First-principles data

formula  symmetry  case  functional  remark  result
Σ75 (7-51)[11-2] symmetric tilt grain boundary in bcc W  -  -  PBEsol  the same calculation in r2SCAN missed its lab check  γGB 2.635 J m⁻²
CuAu-I Ga0.5Al0.5As  -  fluorine atom occupying an arsenic lattice site (FAs), an ordered alloy  HSE06  -  nearest-neighbor F-Al distance (charge state +2) 1.89 Å; off-center distance of the F dopant, charge state +2 0.94 Å; nearest-neighbor F-Al distance (charge state 0) 1.87 Å; off-center distance of the F dopant, charge state 0 1.30 Å; nearest-neighbor F-Al distance (charge state -2) 1.77 Å; off-center distance of the F dopant, charge state -2 1.39 Å
adsorbate-free Si(100) with buckled Si-Si dimers in a p(2×2) arrangement  -  surface Si atom (bonded to 3 Si; level with the surface's top heavy atom; one of 4 alike)  HSE06 ΔSCF on r2SCAN+rVV10 geometries  -  Si 2p3/2 CEBE (vs. vacuum, calibrated to one measured line) 103.81 eV; Si 2p3/2 BE shift from the substrate signal -0.48 eV
the reaction (EtCp)* → cyclo[C(CHCH3)CHCHCHCH]* + H* on Mo(110)  -  -  harmonic transition-state theory on rev-vdW-DF2  this method missed its lab check on barriers  log10 of the forward rate constant in s⁻¹ at 200 °C 12.7; log10 of the forward rate constant in s⁻¹ at 300 °C 12.7; log10 of the forward rate constant in s⁻¹ at 400 °C 12.7; log10 of the reverse rate constant in s⁻¹ at 300 °C, per site at unit coverages 6.2
cubic gallium arsenide  -  hydrogen in an interstitial position (H_{i}), charge +1, no free-carrier scattering  r2SCAN + T-matrix and Boltzmann transport  this method missed its lab check on dopants that give free carriers; the defect's scattering is probably a little low; rough, as an atom is too loosely held to be harmonic  κph (T = 300 K, n_def = 1 × 10¹⁷ cm⁻³) 42.5 W/(m K); κ_lat(300 K) at a defect concentration of 1×10¹⁸ cm⁻³ 42.1 W/(m K); lattice thermal conductivity at 300 K for a defect concentration of 1 × 10¹⁹ cm⁻³ 38.9 W/(m K); kph (300 K, defect conc. 1e20 cm⁻³) 27.2 W/(m K); lattice thermal conductivity (LTC) with 1 × 10^21 defects/cm^3 at T = 300 K 12.1 W/(m K)
Langmuir–Hinshelwood step AlCl3* + Ti(N(CH3)2)2Cl2* → AlCl4* + Ti(N(CH3)2)2Cl* on the Al-terminated Al3Ti(110) facet  -  -  RPBE//rev-vdW-DF2  this method puts whole depositions too far uphill  energy change of the surface reaction, each species adsorbed on its own 0.34 eV
TiH(NH2)F adsorbed on the N/Ti-terminated TiN(100) surface  -  -  rev-vdW-DF2  -  adsorbate net charge from Bader charge analysis -0.25 e; work function change upon adsorption at one adsorbate per 1.07 nm² -0.02 eV; wavenumber of the stiffest harmonic adsorbate mode 3437 cm⁻¹
Al in place of one Si atom 1.9 Å below the Si-terminated NbSi2(10-12) surface  -  -  RPBE on rescaled rev-vdW-DF2 geometries  the same calculation in rev-vdW-DF2 missed its lab check on pure metals  Al_Si defect formation energy with chemical potentials from solid Al and solid Si 0.57 eV; energy change on moving the impurity to this site from an equivalent site 4.1 Å below the surface 0.22 eV
gas-phase reaction Co(MeCp)(CO)2 + NH3 → Co(NH2)(CO)2 + MeCpH  -  -  transition-state theory on r2SCAN-D4//PBE0-D3(BJ)  not checked against measurements; the saddle lies below the separated products; a ground state's spin is unsure; the products need a change of spin; the barrier from the reactants' complex may be much higher  base-10 logarithm of the per-molecule reaction rate in s⁻¹ at 200 °C and p(co-reactant) = 100 Pa -16.4; base-10 logarithm of the per-molecule reaction rate in s⁻¹ at 300 °C and p(co-reactant) = 100 Pa -13.1; base-10 logarithm of the per-molecule reaction rate in s⁻¹ at 400 °C and p(co-reactant) = 100 Pa -10.8
unpassivated, adsorbate-free Ge(001) surface, 2×1  -  reaction SiH2Cl2(g) → SiHCl2* + H* (dissociative adsorption) at neighbouring atoms of two dimers in one row (bare Ge and bare Ge), 2.56 nm² cell  transition-state theory on rev-vdW-DF2//r2SCAN+rVV10  r2SCAN+rVV10 missed its lab check on barriers  log10 r (r in s⁻¹ per free site), from the gas phase at 1 Torr and 300 °C 0.3; log10 r (r in s⁻¹ per free site), from the gas phase at 1 Torr and 400 °C 0.4; log10 r (r in s⁻¹ per free site), from the gas phase at 1 Torr and 500 °C 0.5; common logarithm of the rate constant in s⁻¹ for the adsorbed reactant to cross the barrier at 300 °C 8.2; common logarithm of the rate constant in s⁻¹ for the adsorbed reactant to cross the barrier at 400 °C 8.7; common logarithm of the rate constant in s⁻¹ for the adsorbed reactant to cross the barrier at 500 °C 9.2
a-InGaZnO4 (low density, 5.53 g/cc)  -  O atom (bonded to 1 In, 1 Ga and 2 Zn; 3.92 Å from the defect) at an O vacancy holding one H (charge +1; as H on metal; the missing O was bonded to 3 Ga and 1 Zn; nearest metals Ga at 2.1 Å, Zn at 2.2 Å, Ga at 2.4 Å, Ga at 2.5 Å and Ga at 3.1 Å)  LAK on r2SCAN geometries  such values missed their lab check; a learned potential made the glass; the structure isn't a minimum in HSE06  ¹⁷O C_Q -1.82 MHz
the gas-phase dissociative electron attachment e⁻ + S2F2 → SSF⁻ + F  -  parent molecule: disulfur difluoride  ωB97M-V//ωB97X-D3(BJ)  not checked against measurements  minimum energy thermochemically required for the reaction at 0 K 1.26 eV
In-Ga-Zn oxide (amorphous, 3:1:1 metal atomic ratio)  -  In atom (bonded to 6 O; 2.90 Å from the defect) at interstitial H (charge +1; as a hydroxyl; nearest metals Ga at 2.5 Å, Zn at 2.6 Å, In at 2.7 Å, In at 2.9 Å and In at 3.1 Å)  r2SCAN  such values missed their lab check, which had only other elements; a learned potential made the glass  ¹¹⁵In NQCC (C_Q) -227 MHz; EFG asymmetry parameter η 0.23
OsSi  Pm-3m  Os on Si's site paired with one Si vacancy  RPBE + transition-state theory with r2SCAN vibrations  the same calculation in r2SCAN missed its lab check on diffusion in compounds; uses lower magnetic states in which it wasn't relaxed  lg D of the migrating defect, D in cm² s⁻¹, 300 °C -15.5
Si dangling bond with two Si and one O back bonds near the Si(001)/HfSiO4 interface  -  0.6 Å into the Si from interface 2, the lower (001) face of Si against HfSiO4, total charge +1, reaction: Si-H + H on an anion → bare Si + H2  HSE06  one path at one site in one model; the reactants have a lower arrangement; this method missed its lab check  forward barrier height 0.78 eV; reaction energy ΔEr (EFS − EIS) 0.67 eV
amorphous Al2O3 layer between (110)-oriented tungsten electrodes with an additional 6.2 oxygen atoms per square nanometre  -  W atom (bonded to 2 O at 1.97 to 2.36 Å and 8 W at 2.71 to 3.27 Å; in the electrode's outer plane) in a stack  LAK ΔSCF on r2SCAN geometries  atoms' shifts narrowly missed their lab check; one small model of the interface; the stack has a lower, rebuilt form  W 4f7/2 XPS peak position in binding energy (EF = 0, calibrated to one measured peak) 31.64 eV; shift in W 4f binding energy from its average over the electrode's interior tungsten atoms 0.45 eV